Computed values

Within r²SCAN with semicore states, an O atom (bonded to 1 Ga and 2 Zn at 1.81 to 2.03 Å) in amorphous 1:1:4 indium-gallium-zinc oxide (defect-free, quenched sample 1) (remark: such values missed their lab check; a learned potential made the glass) is found to have an electric quadrupole coupling constant C_Q of the O-17 nucleus of 3.86 MHz. Within PBE0-D3(BJ)/SMD//B3LYP-D4, the solution-phase reaction HCl + In(OH)2(AsH2)(H2O) → AsH3 + InCl(OH)2(H2O) (solvent: water) (undissociated molecules at 1 mol/L in pure water, no explicit solvent) (remark: checked against only a few measurements) is found to have a reaction free energy at 25 °C of -43.0 kJ/mol. Within DFT (r2SCAN), TaNi2TeSe [Pnma] (r2SCAN structure, axes b < a < c) (remark: without dispersion, so weakly bound layers or chains may lie too far apart) is found to have a vF (Fermi-surface average) of 3.63 ×10⁵ m/s. A Ga atom (bonded to 4 O; 2.77 Å from the defect) at interstitial H (charge -1; as a hydroxyl; nearest metals Zn at 2.5 Å, Ga at 2.6 Å, Zn at 2.6 Å, Ga at 2.8 Å and In at 2.8 Å) in amorphous InGaZnO4 (cooled at 270 K/ps) was studied in DFT (r2SCAN) (remark: not checked against measurements; a learned potential made the glass; it may ionize in a larger cell; metals trap two of the electrons, and in HSE06 such forms are almost never as stable as charge +1; without the cell's charged background, about 0.2 eV higher per unit of positive charge; with the core hole its sign may differ), where its initial-state chemical shift of the Ga 1s binding energy from its mean in the defect-free film equals -0.21 eV and its defect-induced initial-state shift in the Ga 1s binding energy of the same atom equals 0.02 eV. Within scalar-relativistic r²SCAN, an isolated neutral He–Mo atom pair (lowest electronic state found, relative to the separate atoms) (remark: not checked against measurements) is found to have a pair potential V(r) at r = 0.3 Å of 763.8 eV, a pair potential V(r) at r = 0.35 Å of 545.2 eV, a pair potential V(r) at r = 0.4 Å of 394.3 eV, a pair potential V(r) at r = 0.45 Å of 288.3 eV, a pair potential V(r) at r = 0.5 Å of 213.4 eV and a pair potential V(r) at r = 0.6 Å of 122.1 eV. Within ωB97M-V without VV10//ωB97X-D3(BJ), gaseous Hf(SiH3)4 (name: tetrakis(silyl)hafnium) (remark: not checked against measurements) is found to have a static isotropic electronic polarizability α_iso of 26.8 Å^3. A freestanding (110) thin film (t = 1.13 nm) of cubic CoSi2 (cobalt disilicide) [Fm-3m, no. 225] (6 atomic layers, with 5 F atoms/nm² adsorbed in an ordered layer on the top face) was studied in PBEsol on rescaled r²SCAN geometries (remark: this method missed its lab check on elements' work functions), where its mean work function φ (upper and lower surfaces) equals 5.25 eV. a free-standing (111) film of 5 cation layers cut from polar orthorhombic (Pca21) Hf0.5Zr0.5O2 (polar axis c, Hf and Zr in alternate planes, with 1 HCl taken up on each face per 45 Å² cell) was studied in r²SCAN+rVV10 (remark: not checked against measurements; sensitive to the arrangement of H; the k-mesh can miss a band edge), where its electron affinity from the bulk CBM at the positive polar surface equals 2.88 eV and its EA (bulk band edge, negative polar face) equals 4.48 eV. Ga adatom on suspended single-layer 1H-MoS2 with a single Nb_Mo substitution was studied in RPBE on r²SCAN+rVV10 geometries (remark: not checked against measurements), where its penetration barrier through the sheet from the landing site equals 6.61 eV. Within r²SCAN-D4//ωB97X-D3(BJ), the gas-phase reaction HfCl4 + SiH3OSiOSiH3 → Hf(SiCl(OSiH3)2)Cl3 (second reactant: a molecular model of a twofold Si, which is a silylene; surface modeled: silica) (remark: not checked against measurements) is found to have a relative enthalpy ΔH of the singlet TS in step 1 of 2 at 298 K (separated reactants as zero) of -56.9 kJ/mol. CHCHCHCHCH* → CHCHCCHCH* + H* on the Si-terminated NiSi2(111) surface was studied in RPBE//rev-vdW-DF2, where its activation energy (Ea) relative to the adsorbed reactant state equals 1.14 eV. The reaction [C2H3O2]* + Mo(MeCp)(CO)2(NO) → [C2H3O2]Mo(MeCp)(CO)(NO)* + CO (Mo(MeCp)(CO)2(NO) = dicarbonyl(methylcyclopentadienyl)(nitrosyl)molybdenum) at a full inhibitor layer of acetic acid (bound by AcOH + OH* → C2H3O2* + H2O; 5.4 per nm²), less one molecule per cell, on a-Al2O3 with an OH site density of 7.2 sites/nm² (1.11 nm² cell) was studied in ωB97M-V//r²SCAN+rVV10 (remark: not checked against measurements; an unconfirmed saddle; one patch of a glass that a learned potential made; the reference layer relaxed to a lower form; the slab has a lower form), where its saddle-point energy relative to the isolated reactants equals 0.89 eV and its activation energy from the adsorbed state equals 1.95 eV.